First-principles data

We ran transition-state theory on rev-vdW-DF2//r2SCAN+rVV10 on the reaction SiMe3Cl → C3H8ClSi* + H* (by C-H scission, with the H going to the surface's N; SiMe3Cl = chlorotrimethylsilane) on bare TiN(100) (1.16 nm² cell, gas at 10 Pa) (remark: this method missed its lab check on sticking probabilities; its electronic state is in doubt; the product can fall back, so it assumes a further step that takes 1 s; with estimated vibrations) and found that its log10(net TOF / s⁻¹) at 150 °C, without competing reactions is -15.8, its log10(net TOF / s⁻¹) at 250 °C, without competing reactions is -15.2, its log10(net TOF / s⁻¹) at 350 °C, without competing reactions is -14.7 and its log10(net TOF / s⁻¹) at 450 °C, without competing reactions is -14.3.

When the reaction [C2H5O]* + Ru(PhEt)(Et-chd) → [C2H5O]Ru(PhEt)* + Et-chd (Ru(PhEt)(Et-chd) = (1-ethyl-1,4-cyclohexadiene)(ethylbenzene)ruthenium) at a full inhibitor layer of ethanol (bound by EtOH → C2H5O* + ½ H2; 5.7 per nm²) on clean ruthenium (0001) surface (lateral cell area 1.57 nm², under 10 Pa of gas) is calculated with transition-state theory on r2SCAN+rVV10 (remark: not checked against measurements; from a constrained structure, not a true saddle; the products lie above the transition state; with estimated vibrations), the log10(net TOF / s⁻¹) at 150 °C, without competing reactions is -28.1, the log10(net TOF / s⁻¹) at 250 °C, without competing reactions is -22.7 and the log10(net TOF / s⁻¹) at 350 °C, without competing reactions is -19.1.